polar orthorhombic (Pca21) Hf0.5Zr0.5O2 with Ge on 6.25% of the cation sites, (111) film at +2% biaxial strain, one quasi-random Hf15Zr15Ge2O64 cell, single domain, axis 1 the long one and 3 along the polarization as counted from fluorite by r2SCAN+rVV10 → clamped-ion elastic constant C33 433 GPa
cubic gallium phosphide, C interstitial migration, path: the lowest for long-range travel, charge 0 by r²SCAN (remark: not checked against measurements) → Em(ΔV/V0 = -1.5%, hydrostatic strain) 0.826 eV, Em(ΔV/V0 = +1.5%, hydrostatic strain) 0.834 eV, activation energy for migration in the most favorable orientation, (001) biaxial strain of -2% 1.022 eV, activation energy for migration in the most favorable orientation, (001) biaxial strain of +2% 0.790 eV, migration energy at -1% strain under uniaxial stress along [110], most favorable orientation 0.897 eV, migration energy at +1% strain under uniaxial stress along [110], most favorable orientation 0.797 eV
amorphous In-Zn mixed oxide with a molar In-to-Zn ratio of 1:1, O atom (bonded to 3 In and 1 Zn; to 2 In and 1 Zn without the defect; 3.20 Å from the defect) at interstitial H (charge +1; as a hydroxyl; nearest metals In at 2.5 Å, In at 2.7 Å, In at 2.7 Å, Zn at 2.8 Å and Zn at 2.9 Å) by r²SCAN (remark: such values missed their lab check; a learned potential made the glass; includes a lasting rearrangement of the glass) → ¹⁷O quadrupolar coupling constant C_Q 1.16 MHz, electric-field-gradient (EFG) asymmetry η 0.14
a-InGaZnO₄ at a low density of 5.53 g/cm³, O atom (bonded to 1 In, 1 Ga and 1 Zn; 3.40 Å from the defect) at interstitial H (charge -1; as a hydroxyl; nearest metals In at 2.6 Å, In at 2.7 Å, In at 2.9 Å, Ga at 3.1 Å and In at 3.3 Å) by r²SCAN (remark: not checked against measurements; a learned potential made the glass; metals trap two of the electrons, and in HSE06 such forms are almost never as stable as charge +1; without the cell's charged background, about 0.2 eV higher per unit of positive charge; with the core hole its sign may differ) → initial-state ΔBE(O 1s) vs. the O mean in the defect-free film -0.06 eV, initial-state O 1s core-level binding energy shift relative to the same atom in the defect-free structure -0.02 eV
reaction of H₂O₂ with Zr(OH)₃–OZr(OH)₃ (model compound for ZrO₂) in water that cleaves the Zr–O linkage but not the reagent's O–O bond, 3 further explicit waters, etchant at 1 mol/L, a path on which the metal first binds the new group by PBE0-D3(BJ)/SMD//B3LYP-D4 (remark: this method missed its lab check; includes the metal's uptake of water; the metal may hold too few waters; forms with a further bridge, which can be much lower, were left out) → free energy of the pre-reaction complex with respect to the isolated reactants at 25 °C -37.4 kJ/mol, ΔG of TS1 for Zr-O bond formation at 25 °C with respect to the separate reactants -21.9 kJ/mol, Gibbs energy change at 25 °C from the separated reactants to the first intermediate (bond uncleaved, metal bearing a new group other than water) -38.8 kJ/mol, Gibbs free energy of the second transition state (H transfer) relative to the separated reactants at 25 °C -39.2 kJ/mol, ΔG of the second intermediate vs. separated reactants (bond intact, new ligand other than H2O on the metal, 25 °C) -54.5 kJ/mol, ΔG‡(TS3) relative to separated reactants (Zr–O formation + 3 H transfers, 25 °C) -32.8 kJ/mol
gaseous GaCl3(SMe2), name: trichloro(dimethyl sulfide)gallium by ωB97M-V//ωB97X-D3(BJ) (remark: not checked against measurements) → ionization energy without geometry relaxation 10.52 eV, ionization energy (adiabatic, cation in loosely held pieces) 9.32 eV, adiabatic EA with the anion optimized to a complex of weakly interacting fragments 1.11 eV, anion VDE (anion is a weakly bound complex of fragments) 3.49 eV
gas-phase dissociative ionization e⁻ + Nb(NMe2)2 → Nb(NMe2)⁺ + NMe2 + 2 e⁻ by PBE0-D3(BJ)//ωB97X-D3(BJ) (remark: not checked against measurements) → thermodynamic energy threshold E_thr at 0 K 9.50 eV
nonpolar orthorhombic Pbcn polymorph of Hf₀.₅Zr₀.₅O₂, clamped to the polar phase's (001) plane at -1% biaxial strain, in its own lowest orientation, one quasi-random Hf16Zr16O64 cell by r2SCAN+rVV10 (remark: not checked against measurements) → smallest pseudocubic lattice constant 4.989 Å, middle pseudocubic lattice parameter 5.198 Å, longest pseudocubic lattice constant 5.661 Å
monoclinic hafnium oxide, Mo substitutional on Hf (Mo_Hf), charge -2, spin 1, about C1 symmetry, nucleus: O with 3 Hf at 2.08 to 2.23 Å and 1 Mo at 2.29 Å, 2.29 Å from the atom with the most spin by PBEsol on HSE06 geometries (remark: this charge is never the stable one) → isotropic hyperfine interaction with the oxygen-17 nucleus -4.95 MHz, oxygen-17 anisotropic hyperfine constant b, defined by A∥ = a + 2b -2.18 MHz, ¹⁷O nuclear quadrupole coupling e²Qq/h -1.79 MHz, net unpaired spin inside the atomic Voronoi polyhedron 0.034 electrons
the gas-phase dissociative electron attachment e⁻ + MoO2ClBr → MoO2Cl + Br⁻ by ωB97M-V//ωB97X-D3(BJ) (remark: not checked against measurements) → thermodynamic energy threshold E_thr at 0 K 0.16 eV
low quartz (silica), N–P defect pair (N_O–P_Si), charge -1, spin 1/2, about C1 symmetry, nucleus: O with 1 Si at 1.61 Å and 1 P at 1.65 Å, 1.65 Å from the atom with the most spin by r2SCAN on HSE06 geometries (remark: this charge is never the stable one) → ¹⁷O nuclear quadrupole coupling e²Qq/h -7.25 MHz, net unpaired spin inside the atomic Voronoi polyhedron 0.017 electrons
the gas-phase dissociative ionization e⁻ + MnI → Mn + I⁺ + 2 e⁻ by CCSD(T)//ωB97X-D3(BJ) (remark: not checked against measurements; includes a large, rough spin-orbit shift) → thermodynamic energy threshold E_thr at 0 K 12.41 eV
Ti(CH₂)Cl₃* on γ-TiAl(110) with Al termination by rev-vdW-DF2 (remark: this method missed its lab check) → formation energy ΔEf with respect to solid titanium and gaseous CH₄, HCl and H₂ -4.68 eV
corundum (alumina), F–H defect pair (F_O–Hᵢ), charge -1, spin 1/2, about C1 symmetry, nucleus: Al with 1 H at 1.58 Å and 5 O at 1.88 to 2.15 Å, 3.6 Å from the atom with the most spin by PBEsol on HSE06 geometries (remark: this charge is never the stable one; the isotropic part lacks core polarization) → isotropic ²⁷Al HFCC 266 MHz, b(²⁷Al) = (A∥ − A_iso)/2 8.89 MHz
bare (110) face of molybdenum, reaction Mo(PhEt)2 → C16H19Mo* + H* (by C-H scission; Mo(PhEt)2 = bis(ethylbenzene)molybdenum) at a full inhibitor layer of aniline (bound by aniline → C6H6N* + ½ H2; 2.6 per nm²), 1.54 nm² cell, gas at 10 Pa by transition-state theory on optB88-vdW//r2SCAN+rVV10 (remark: not checked against measurements; a by-product's leaving isn't counted; a spectator ligand has slipped on or left its metal; a structure isn't fully relaxed; an unconfirmed saddle; other bonds change too; the inhibitors move aside, over an unknown barrier; with estimated vibrations) → log10 of the net turnover frequency in s⁻¹ at 150 °C, neglecting competing reactions -15.8, log10 of the net turnover frequency in s⁻¹ at 250 °C, neglecting competing reactions -13.2, log10 of the net turnover frequency in s⁻¹ at 350 °C, neglecting competing reactions -11.4
dissociation of adsorbed CHCHCHCHC(C)O into adsorbed CCHCHCHC(C)O and H on Ir(211) by r2SCAN+rVV10//rev-vdW-DF2 (remark: not checked against measurements) → surface reaction energy ΔE, each adsorbate in its own cell -0.14 eV
atomic H adsorbed on Al/Ir-terminated IrAl(110) precovered with 3.9 Al per nm², 1.02 nm² cell by r2SCAN+rVV10//rev-vdW-DF2 (remark: the same calculation in rev-vdW-DF2 missed its lab check on clean surfaces) → formation energy relative to H₂(g) -0.77 eV, change in E_ads with respect to the pristine surface (positive = less strongly bound) -0.03 eV
bare W(100), one impact of a neutral 8 eV He atom, incident along the normal, on a line that passes 0.81 Å from W at the top and 1.67 Å from W 1.5 Å below the top, slab at 0 K, depths below the host's highest atom, negative above it by r2SCAN molecular dynamics (remark: one trajectory, not a mean) → depth of the projectile at t = 19.3 fs -0.95 Å, depth of the projectile at t = 23.1 fs -1.10 Å, depth of the projectile at t = 30.5 fs -1.59 Å, depth of the projectile at t = 37.5 fs -2.22 Å, depth of the projectile at t = 44.3 fs -2.89 Å, depth of the projectile at t = 51.1 fs -3.56 Å
TiCuGe (titanium copper germanide) [Pnma], r2SCAN structure, axes b < a < c by r2SCAN + SOC → G/A (ballistic) across (111) 0.363 ×10¹⁵ S/m²
amorphous TiO₂ with 4.1 OH/nm², reaction [C2H5O]* + MoO2Cl2 → Cl* + [C2H5O]MoO2Cl at a full inhibitor layer of ethanol (bound by EtOH + OH* → C2H5O* + H2O; 4.1 per nm²), 1.46 nm² cell, gas at 10 Pa by transition-state theory on HSE06-D3(BJ)//r2SCAN+rVV10 (remark: not checked against measurements; in the adsorbed product the ligand only bridges to the surface; no saddle was found; one patch of a glass that a learned potential made; the products lie above the transition state; with estimated vibrations) → log10 of the net turnover frequency in s⁻¹ at 250 °C, neglecting competing reactions 4.2, log10 of the net turnover frequency in s⁻¹ at 400 °C, neglecting competing reactions 4.1, log10 of the net turnover frequency in s⁻¹ at 550 °C, neglecting competing reactions 4.0
AlCl₃(OH₂) → AlCl₂(OH₂) + Cl (gas phase) by ωB97M-V//ωB97X-D3(BJ) (remark: not checked against measurements) → energy required to break the bond at T = 0 K 5.33 eV
gas-phase DEA reaction BHCl + e⁻ → BCl + H⁻ by r2SCAN-D4//ωB97X-D3(BJ) (remark: not checked against measurements) → thermodynamic energy threshold E_thr at 0 K 2.33 eV
(CH3)2AlCl adsorbed on unterminated Ti(0001), coverage 0.84 per nm², reacted: split into AlCH3 (on Ti), CH3 (on Ti) and Cl (on Ti), 1 Al-C and 1 Al-Cl bonds opened by vdW-DF2 (remark: the same calculation in r2SCAN+rVV10 missed its lab check; counts from the monomer, though the vapour can be largely dimers; other products may be lower) → reactive adsorption energy E_ads vs. gas-phase adsorbate (more negative = stronger binding) -3.20 eV
reaction CH4* → CH3* + H* on Al-terminated RuAl(100) precovered with 7.4 CH3 per nm², 1.07 nm² cell by harmonic transition-state theory on rev-vdW-DF2 (remark: this method missed its lab check on clean surfaces' barriers; the layer rearranges into a higher form than its reference, and a lower one may exist) → lg(k_fwd/s⁻¹) at 200 °C -7.9, lg(k_fwd/s⁻¹) at 300 °C -4.8, lg(k_fwd/s⁻¹) at 400 °C -2.7, log10 of the reverse rate coefficient in s⁻¹ per surface site at 300 °C, for unit coverages of the reacting species 3.9, common logarithm of the reaction probability per surface collision from the gas phase at 300 °C, layer blocking not included -16.4
the reaction Si3H8* → SiH3SiH2SiH2* + H* on Si-terminated C49-TiSi2(021) (axes a < c < b) by rev-vdW-DF2 (remark: not checked against measurements; an adsorbate has partly split) → surface reaction energy ΔE, each adsorbate in its own cell -0.75 eV
the gas-phase dissociative ionization e⁻ + ZnCl(OtBu) → Zn(OtBu) + Cl⁺ + 2 e⁻ by ωB97M-V//ωB97X-D3(BJ) (remark: not checked against measurements) → thermodynamic energy threshold E_thr at 0 K 17.51 eV
the Σ53 (720)[001] symmetric tilt grain boundary in fcc Cu by r²SCAN → minimum Cu-Cu distance 2.29 Å
BF(NH₂) → B(NH₂) + F (gas phase) by r2SCAN-D4//ωB97X-D3(BJ) (remark: not checked against measurements) → energy required to break the bond at T = 0 K 5.94 eV
reaction Rh(acac)3* → Rh(acac)2* + acac* on Al/Rh-terminated RhAl(110), acac: acetylacetonate by RPBE//rev-vdW-DF2 (remark: DFT didn't follow the whole path; the reactant is unbound in this method, so this means little) → barrier height from the adsorbed reactant to the transition state 0.95 eV
single Cu atom adsorbed at an A-type, square-microfaceted step of Ru(0001) by transition-state theory on RPBE with PBEsol's prefactor (remark: the same calculation in r2SCAN+rVV10 missed its lab check on barriers) → step-edge diffusion hop rate per path along the lower side of the step at 25 °C 190000 s⁻¹, step-edge diffusion hop rate per path along the lower side of the step at 100 °C 6e+06 s⁻¹, step-edge diffusion hop rate per path along the lower side of the step at 250 °C 3.1e+08 s⁻¹, step-edge diffusion hop rate per path along the lower side of the step at 400 °C 2.7e+09 s⁻¹
a-In–Ga–Zn–O with cation ratio In:Ga:Zn = 4:2:3, In atom (neighbours O at 2.16, 2.17, 2.20, 2.25 and 2.26 Å; H at 1.86 Å; nearest metal In at 3.16 Å; 1.86 Å from the defect) at interstitial H (charge -1; as H on metal; nearest metals In at 1.9 Å, In at 2.1 Å, In at 3.0 Å, Zn at 3.3 Å and Ga at 3.6 Å) by LAK on r2SCAN geometries (remark: such values missed their lab check, which had only other elements; a learned potential made the glass; usually not the lowest form at this charge; the sign means little, as η is near 1) → QCC C_Q for In-115 87 MHz, electric-field-gradient (EFG) asymmetry η 0.97
the reaction SiCl* → Cl* + Si* on Si-terminated Mo5Si3(110) by r2SCAN+rVV10//rev-vdW-DF2 (remark: not checked against measurements) → surface reaction energy ΔE, each adsorbate in its own cell -0.13 eV